Simulation summary

crystal  symmetry  system  functional  remark  result
gas-phase reaction HfMe3 → HfMe2 + Me  -  -  a collision-limit estimate on CCSD(T)//PBE0-D3(BJ)  not checked against measurements  log10(k∞,max/s⁻¹) at 200 °C -14.6; log10(k∞,max/s⁻¹) at 300 °C -9.0; log10(k∞,max/s⁻¹) at 400 °C -5.2
the gas-phase ion-pair formation e⁻ + TaF(NH2) → TaF⁺ + NH2⁻ + e⁻  -  -  ωB97M-V//ωB97X-D3(BJ)  not checked against measurements; a ground state's spin is unsure  thermodynamic threshold energy at 0 K 11.57 eV
RhCp(CO)2 adsorbed on Rh(111) precovered with 1.3 (Cp) per nm²  -  1.57 nm² of surface per periodic cell  optB88-vdW//rev-vdW-DF2  the same calculation in rev-vdW-DF2 missed its lab check on clean surfaces; it may split as it lands  adsorption energy E_ads (negative = bound) -3.28 eV
solid Al2(C7H16NO2)2(Me)4 (C7H16NO2 has SMILES COCCNCC(C)(C)[O-])  -  crystal of discrete molecules packed in P-1, 2 f.u. in the primitive cell  rev-vdW-DF2  -  calculated density 1.125 g/cm3
reaction SiCl2I(g) → SiCl2(g) + I(g)  -  -  ωB97M-V//ωB97X-D3(BJ)  not checked against measurements  BDE(0 K) 1.18 eV
interstitial C at the metastable form of the coincidence interface of C54 TiSi2(001) with N-terminated TiN(111)  -  one solute atom per 1.38 nm², matched at 7:19 surface cells, rotated by 4.2°, TiN strained by -3.1% and -3.6%, with a the shortest axis and c the longest  DFT-PBEsol  the same calculation in r2SCAN missed its lab check; an idealized interface, with no sites tried inside the TiN; the clean interface may be only metastable; the fracture surfaces are metastable; the conductor would break within itself first  solute-induced change in the work of separation per solute atom in the Rice-Wang model, solute on the TiSi2 side after fracture (negative = embrittling) -0.31 eV
4H-SiC  P63mc  O_C–Va_Si pair, 4H polytype, charge +1, spin 3/2, on the hexagonal site of C and the quasi-cubic site of Si, about Cs symmetry, nucleus: Si with 4 C at 1.84 to 1.89 Å, 1.84 Å from the atom with the most spin, mean of 3 alike  DD-PBE0 on HSE06 geometries  a state with opposed spins is lower; not HSE06's ground state  net unpaired spin inside the atomic Voronoi polyhedron 0.010 electrons
Al(N(CH3)2)(Me-amd) adsorbed on Al-terminated RuAl(100)  -  Me-amd: N,N'-dimethylacetamidinate  rev-vdW-DF2  -  d_min(Al_ads-Al_surf) 2.62 Å; nearest surface Ru distance from adsorbate Al 2.71 Å; nearest surface Al distance from adsorbate N 1.97 Å; nearest surface Al distance from adsorbate C 2.14 Å; longest intra-adsorbate Al-N bond length 1.94 Å; longest intra-adsorbate C-N bond length 1.55 Å
neutral F atom interacting with a neutral Kr atom in vacuum  -  zero of energy at infinitely separated atoms, lowest electronic state obtained  scalar-relativistic MP2  not checked against measurements  potential energy of interaction with the atoms 0.45 Å apart 912.5 eV; potential energy of interaction with the atoms 0.5 Å apart 678.9 eV; potential energy of interaction with the atoms 0.6 Å apart 397.0 eV; potential energy of interaction with the atoms 0.7 Å apart 235.4 eV; potential energy of interaction with the atoms 0.8 Å apart 138.1 eV; potential energy of interaction with the atoms 0.9 Å apart 81.47 eV
beta-Si3N4  -  Pt_Si, charge state -4, off-center Pt, free-carrier scattering neglected, defect concentration 1×10²⁰ cm⁻³  HSE06 (partly with r2SCAN force constants) + T-matrix and Boltzmann transport  the same calculation in r2SCAN missed its lab check on dopants that give free carriers; the defect's scattering is probably a little low; this method makes the pure crystal's conductivity far too high  avg. phonon-defect scattering rate (ΔIFC only, f = 2 THz) 1.3 ns⁻¹; avg. phonon-defect scattering rate (ΔIFC only, f = 3 THz) 12 ns⁻¹; avg. phonon-defect scattering rate (ΔIFC only, f = 4 THz) 32 ns⁻¹; avg. phonon-defect scattering rate (ΔIFC only, f = 6 THz) 230 ns⁻¹; avg. phonon-defect scattering rate (ΔIFC only, f = 8 THz) 250 ns⁻¹; avg. phonon-defect scattering rate (ΔIFC only, f = 12 THz) 250 ns⁻¹
non-crystalline In–Ga–Zn oxide with [In]:[Ga]:[Zn] = 5:1:6  -  H atom (neighbours Zn at 1.65 Å (which has 3 O), In at 1.88 Å (5 O); nearest O at 2.44 and 2.66 Å) at an O vacancy holding one H (charge 0; as H on metal; the missing O was bonded to 1 In and 3 Zn; nearest metals Zn at 1.9 Å, Zn at 2.0 Å, In at 2.2 Å, Zn at 2.2 Å and Zn at 3.1 Å)  DFT-r2SCAN  a learned potential made the glass; it may ionize in a larger cell; this form is never the stable one in HSE06  s-channel spin population in the atom's projector augmented-wave sphere 0.007 electrons
monoclinic HfO2(-111) hydroxylated to 2.3 bridged and 2.3 terminal OH groups/nm²  -  O atom (in C5H6HfO; bonded to H and Hf, and to Hf of the surface) of the adsorbed product of the step (O)2Hf(C5H5)(NMe2)* + H2O → (O)2Hf(C5H5)(OH)* + HNMe2 (earlier: HfCp(NMe2)3 binds at O-H and loses NMe2 as HNMe2, then the grafted group loses NMe2 as HNMe2 to another O-H), at a coverage of 0.76/nm²  HSE06 ΔSCF on r2SCAN+rVV10 geometries  its lab check passed, but had no case like this; the product may have lower forms  oxygen 1s ionisation energy referred to the adsorbate-free surface's vacuum level after calibration against a single measured line 536.54 eV; O 1s CLS relative to the substrate component 1.34 eV
BAs  F-43m  coherent (111) twin boundary, rotational twin, out-of-plane strain of −3%, with the work done against the resulting stress, held constant, included  HSE06 on r2SCAN geometries  -  −eΔφ across the fault, going toward the cation face (φ = electrostatic potential) -0.043 eV
amorphous Al2O3 surface bearing 7.2 OH groups per nm²  -  reaction O-H* + MoO2Cl2 → O-MoO2Cl* + HCl at a full inhibitor layer of methanesulfonic acid (bound by MeSO3H + OH* → CH3SO3* + H2O; 3.6 per nm²), A = 1.11 nm², P = 10 Pa  transition-state theory on optB88-vdW//r2SCAN+rVV10  not checked against measurements; one patch of a glass that a learned potential made; the slab has a lower form; with estimated vibrations  log10 of the surface reaction rate constant relative to the adsorbed state, k in s⁻¹, T = 400 °C -1.1
Zr5Sn3P  P63/mcm  crystal structure from r2SCAN  DFT-HSE06  -  Sharvin conductance per unit area through the (0001) plane 0.360 ×10¹⁵ S/m²; Sharvin conductance per unit area through the (10-10) plane 0.249 ×10¹⁵ S/m²; Sharvin conductance per unit area through the (11-20) plane 0.253 ×10¹⁵ S/m²; Sharvin conductance per unit area through the (10-11) plane 0.336 ×10¹⁵ S/m²
α-quartz SiO2  P3221  Cr on Si's site  DD-RSH-CAM  this method missed its lab check on levels  zero-phonon energy for hole capture at a centre of charge -1 5.67 eV; lattice reorganization energy λ (h⁺ capture, initial q = -1) 1.82 eV; average vibrational quantum for hole capture by a center of charge -1 103 meV; classical hole capture barrier (q = -1) 2.04 eV; PL peak position for radiative hole capture by the -1 charge state 3.85 eV; free-to-bound emission linewidth at 300 K (hole capture in charge state -1) 1.04 eV